DFT results

Formula & Space group & Case & Functional & Remark & Result \\
\hline
TaPdNiTe$_3$ & - & Pd$_\text{Ni}^{0}$ center in a sheet, periodic cell with 36 atoms & HSE03 & doubtful & D(E) averaged from about 0.4 eV below to about 0.4 eV above E$_F$ 0.280 states/eV per atom \\
CrAu$_2$ & I4/mmm, no. 139 & V$_\text{Au}^{0}$ center, periodic cell with 24 atoms & OFR2 & - & D(E) averaged from about 0.4 eV below to about 0.4 eV above E$_F$ 0.643 states/eV per atom; total spin moment m$_s$ of the cell 0.067 Bohr magnetons; maximum local spin moment 3.713 Bohr magnetons \\
Mg$_5$Pt$_{20}$Zn$_{13}$Sn$_2$ & I4, no. 79 & dopants on nearby sites & r2SCAN+D3(BJ)-ATM & - & D(E) averaged from about 0.4 eV below to about 0.4 eV above E$_F$ 0.214 states/eV per atom \\
Ca$_2$PdIn$_8$ & P4/mmm, no. 123 & Ti$_\text{Ca}$ center, 25% Ti-doped & GGA-PBEsol & - & D(E) averaged from about 0.4 eV below to about 0.4 eV above E$_F$ 0.430 states/eV per atom \\
Pd$_6$Se$_7$Cl & P2$_1$/m, no. 11 & middle dopant pair & vdW-DF3-opt2 & - & D(E) averaged from about 0.4 eV below to about 0.4 eV above E$_F$ 0.574 states/eV per atom \\
Mn2Au3Al & P4mm & neutral Au vacancy (next to 5 Au and 5 Mn), 24-atom cell & r2SCAN meta-GGA & - & D(E) averaged from about 0.4 eV below to about 0.4 eV above E$_F$ 0.312 states/eV per atom; electron spin polarization in an energy window around E$_F$ -3.92 %; total spin moment m$_s$ of the cell 34.63 Bohr magnetons; maximum local spin moment 4.327 Bohr magnetons \\
W3Mo & Fm-3m & neutral W vacancy (next to 4 Mo and 4 W), 32-atom cell & GGA-PBEsol & doubtful & D(E) averaged from about 0.4 eV below to about 0.4 eV above E$_F$ 0.503 states/eV per atom \\
Mg$_3$Ir$_2$ZnSi$_2$ & P3m1, no. 156 & V$_\text{Ir}^{0}$ center (site 2 of 2), periodic cell with 32 atoms & GGA-PBEsol & doubtful & D(E) averaged from about 0.4 eV below to about 0.4 eV above E$_F$ 0.192 states/eV per atom \\
SiSn & P2/m, no. 10 & - & HSE06 hybrid DFT & - & D(E) averaged from about 0.4 eV below to about 0.4 eV above E$_F$ 0.084 states/eV per atom \\
Pd$_5$In & R32, no. 155 & V$_\text{Pd}^{0}$ center (next to 3 In and 9 Pd), periodic cell with 24 atoms & HISS & - & D(E) averaged from about 0.4 eV below to about 0.4 eV above E$_F$ 0.435 states/eV per atom \\
Sr$_2$RhNi$_3$Sb$_4$ & C222, no. 21 & - & GGA-PBEsol & - & D(E) averaged from about 0.4 eV below to about 0.4 eV above E$_F$ 0.621 states/eV per atom \\
PtTa$_2$Se$_6$ & - & V$_\text{Ta}^{0}$ center in a sheet, periodic cell with 27 atoms & HSE06 hybrid DFT & - & D(E) averaged from about 0.4 eV below to about 0.4 eV above E$_F$ 0.129 states/eV per atom \\
Mg$_2$InBi & Pmmn, no. 59 & - & r2SCAN+SOC & doubtful & D(E) averaged from about 0.4 eV below to about 0.4 eV above E$_F$ 0.427 states/eV per atom \\
ScRhGe & Pnma & - & r2SCAN meta-GGA & - & D(E) averaged from about 0.4 eV below to about 0.4 eV above E$_F$ 0.421 states/eV per atom \\
Y$_8$GaSe$_4$S$_3$ & R-3m, no. 166 & Cl$_\text{Se}$ center (site 2 of 2), substituted fraction x = 1/8 & HSE06 hybrid DFT & - & D(E) averaged from about 0.4 eV below to about 0.4 eV above E$_F$ 0.297 states/eV per atom \\
Sr$_2$Zn$_3$InAl$_4$ & P-4m2, no. 115 & Sr$_\text{Al}^{0}$ center (site 1 of 3), periodic cell with 30 atoms & GGA-PBEsol & - & D(E) averaged from about 0.4 eV below to about 0.4 eV above E$_F$ 0.368 states/eV per atom \\
MgYSc$_2$Cu$_4$ & R-3m, no. 166 & V$_\text{Sc}^{0}$ center, periodic cell with 32 atoms & r2SCAN meta-GGA & - & D(E) averaged from about 0.4 eV below to about 0.4 eV above E$_F$ 0.656 states/eV per atom \\
SrAuZnGa$_2$ & I-4m2, no. 119 & - & BEEF-vdW & - & D(E) averaged from about 0.4 eV below to about 0.4 eV above E$_F$ 0.434 states/eV per atom \\
Be$_{17}$Zr$_2$ & R-3m, no. 166 & Na$_\text{Zr}$ center, substituted fraction x = 1/4 & vdW-DF3-opt1 & - & D(E) averaged from about 0.4 eV below to about 0.4 eV above E$_F$ 0.180 states/eV per atom \\
BaW4O12 & Im-3m & Ti substituting for W, 1 in 8 & r2SCAN meta-GGA & - & D(E) averaged from about 0.4 eV below to about 0.4 eV above E$_F$ 0.120 states/eV per atom \\
HfCu2Si2 & I4/mmm & Pb substituting for Si, 1 in 10 & AM05 & - & D(E) averaged from about 0.4 eV below to about 0.4 eV above E$_F$ 0.292 states/eV per atom \\
TiCuAl$_5$ & R3m, no. 160 & - & HSE06 hybrid DFT & - & D(E) averaged from about 0.4 eV below to about 0.4 eV above E$_F$ 0.478 states/eV per atom \\
Ti$_2$PdAl$_8$ & P4/mmm, no. 123 & Hf$_\text{Ti}$ center, substituted fraction x = 1/8 & HSE06 hybrid DFT & - & D(E) averaged from about 0.4 eV below to about 0.4 eV above E$_F$ 0.363 states/eV per atom \\
Ti$_2$Co$_3$Sn$_2$ & R3m, no. 160 & Al$_\text{Co}$ center (site 2 of 3), substituted fraction x = 1/12 & DFT-LDA & - & D(E) averaged from about 0.4 eV below to about 0.4 eV above E$_F$ 0.656 states/eV per atom; electron spin polarization in an energy window around E$_F$ 11.21 %; total spin moment m$_s$ of the cell 6.386 Bohr magnetons; maximum local spin moment 0.932 Bohr magnetons \\